At the MACE-MPA-0 (machine-learned potential) level, monoclinic CsRbAg6S4 [C2/m] shows an average volume per atom of 31.6 Å³/atom. According to MS-PBEl, the neutral Zr vacancy (VZr) in tetragonal Zr4IrGa [I422] (calculated in a cell of 24 atoms) has a D(E) averaged from about 0.4 eV below to about 0.4 eV above EF of 1.086 states/eV per atom. At the GAM level, an orthorhombic KLiO(001) slab [Cmce] (slab thickness = 12.8 Å) shows an E_vac − E_VBM of 4.16 eV. At the DFT-r2SCAN level, a monoclinic Ca3Pt4Si2(010) slab [C2/m] (slab thickness = 4.2 Å) shows a D(E) averaged from about 0.2 eV below to about 0.2 eV above EF of 0.433 states/eV per atom. At the MACE-MPA-0 (machine-learned potential) level, BeCd2HgTe4 [I-42m] shows an elastic Debye temperature θD of 165.2 K. At the SevenNet-l3i5 (machine-learned potential) level, orthorhombic Ti3Ni4Ge2Sn2 [Immm] shows an ω_max(Γ) of the simulation cell of 338.8 cm⁻¹. According to DFT-PBEsol, a neutral Au-on-Hf antisite (AuHf) in tetragonal HfAu2 [I4/mmm] (calculated in a cell of 27 atoms) has a D(E) averaged from about 0.4 eV below to about 0.4 eV above EF of 0.326 states/eV per atom. At the DFT-HSE06 level, the (111) surface of La6CSb2 [Fm-3m] (5.8 Å film) shows a D(E) averaged from about 0.2 eV below to about 0.2 eV above EF of 1.294 states/eV per atom. At the DFT-HSE06 level, a tetragonal Hf2TiCrN4(100) slab [I-4m2] (slab thickness = 6.6 Å) (remark: doubtful) shows a spin polarization around the Fermi energy of -33.54 %. According to DFT-HSE06, CoNi5Cu4 [P4/mmm] (remark: doubtful: it includes the strain energy of another functional's geometry) has an E_f of 0.07 eV per atom. According to DFT-r2SCAN, YbAuIn [P-62m] (remark: doubtful) has a D(E) averaged from about 0.2 eV below to about 0.2 eV above EF of 1.671 states/eV per atom. At the r2SCAN+rVV10 level, substitutional Au on the Ru site (AuRu) (8-fold site) in tetragonal NbRu2RhAl2 [P4mm] (1/8 substitution) shows a D(E) averaged from about 0.4 eV below to about 0.4 eV above EF of 0.447 states/eV per atom. At the r2SCAN+D3(BJ) level, a neutral Ti-on-Ru antisite (TiRu) in rhombohedral TiRuO3 [R-3] (40-atom supercell, referenced to the pure elements) shows an E_form of -5.47 eV. According to rev-vdW-DF2, an orthorhombic Cs2LiSb(010) slab [Cmcm] (slab thickness = 8.7 Å) (remark: doubtful: the gap is so narrow that the bands may be crossed or inverted) has a theoretical lowest direct bandgap of 0.138 eV. According to MGGAC, Cu substituting for Co (16-fold site) in HfCo5 [F-43m] (1 in 20) has a D(E) averaged from about 0.4 eV below to about 0.4 eV above EF of 0.877 states/eV per atom, a spin polarization around the Fermi energy of -55.88 %, a net spin magnetization integrated over the cell of 28.25 μB and a largest local magnetic moment (spin contribution) of 1.873 μB. According to DFT-r2SCAN, substitutional Y on the Zr site (YZr) in tetragonal barium zirconium oxide [I4/mcm] (1/8 substitution) has a ΔE_sub of 3.25 eV. According to PET-OMAD-S (machine-learned potential), a neutral H interstitial in Ti2Si3 [Fmmm] (30-atom cell, Si-rich) has an E_form of 0.33 eV. At the DFT-PBEsol level, substitutional Hf on the Sr site (HfSr) in tetragonal SrRuRhP2 [I-4m2] (1/5 substitution) shows a D(E) averaged from about 0.4 eV below to about 0.4 eV above EF of 0.447 states/eV per atom. At the DFT-HSE06 level, the (010) surface of Y6P5As [C2/m] (11.9 Å film) shows a D(E) averaged from about 0.2 eV below to about 0.2 eV above EF of 0.051 states/eV per atom. At the optB86b-vdW level, substitutional Pb on the Zr site (PbZr) in trigonal ZrNb2CN2 [P-3m1] (1/4 substitution) (remark: doubtful: it includes the strain energy of another functional's geometry) shows a ΔE_sub of 6.43 eV. According to MS2, a neutral Al vacancy (next to 1 As and 3 Sb) in In3Al3As5Sb [P3m1] (36-atom cell, from the pure elements) (remark: doubtful: it includes the strain energy of another functional's geometry) has an E_form of 2.88 eV. At the DFT-HSE06 level, a body-centered cubic elemental sodium(111) slab (slab thickness = 14.5 Å) (remark: doubtful: it includes the strain energy of another functional's geometry) shows a surface energy per unit area of 0.28 J m⁻². When Na (Im-3m) is measured, the mean surface energy is 0.28 J/m². At the DFT-PBEsol level, substitutional Se on the S site (Se_S) (site 2 of 3) in triclinic divanadium trisulfide [P-1] (1/18 substitution) shows a D(E) averaged from about 0.4 eV below to about 0.4 eV above EF of 0.608 states/eV per atom, a spin polarization around the Fermi energy of 14.55 %, a net spin magnetization integrated over the cell of 5.959 μB and a largest local magnetic moment (spin contribution) of 1.467 μB. According to mBEEF, a tetragonal Ba2Ca2SbBiS(100) slab [I4mm] (slab thickness = 13.0 Å) (remark: doubtful: it includes the strain energy of another functional's geometry) has a surface energy per unit area of 0.62 J m⁻². At the DFT-r2SCAN level, a neutral C vacancy in Zr5C2N3 [I4/mmm] (50-atom cell) shows a D(E) averaged from about 0.4 eV below to about 0.4 eV above EF of 0.255 states/eV per atom. At the DFT-PBEsol level, the neutral Sr vacancy (VSr) (next to 3 Ba, 7 Ca and 2 Sr) in monoclinic Ba2Sr3Ca4 [C2/m] (36-atom supercell, referenced to the pure elements) shows an E_form of 1.04 eV. At the DFT-HSE06 level, substitutional Ga on the Si site (GaSi) in tetragonal LaMn2BSi2 [P4/mmm] (1/8 substitution) shows a D(E) averaged from about 0.4 eV below to about 0.4 eV above EF of 0.182 states/eV per atom, a spin polarization around the Fermi energy of 30.07 %, a net spin magnetization integrated over the cell of 8.259 μB and a largest local magnetic moment (spin contribution) of 1.407 μB. According to DFT-r2SCAN, orthorhombic La2NiGaSi2 [Imm2] has an E_f of -0.79 eV per atom. At the HSE03 level, a trigonal Mg3Pd4Al2(10-11) slab [P-3m1] (slab thickness = 10.3 Å) shows a D(E) averaged from about 0.2 eV below to about 0.2 eV above EF of 0.350 states/eV per atom. According to DFT-PBEsol, inverse Heusler Mn2CoGe [F-43m] (remark: doubtful) has an E_f of -0.20 eV per atom. According to DFT-HSE06, the (0001) surface of Fe3Si [P63/mmc] (4.1 Å film) has a theoretical band gap of 0.00 eV. In the lab, bulk Fe3Si (Fm-3m) shows a band gap of 0 eV (metallic, no gap). At the DFT-r2SCAN level, the (110) surface of VPd2Zn [P4/mmm] (3.9 Å film) shows a mean nearest-neighbour (NN) spacing of 2.538 angstrom, a slab thickness between the outermost nuclei of 2.030 angstrom and a minimum interatomic distance of 2.415 angstrom.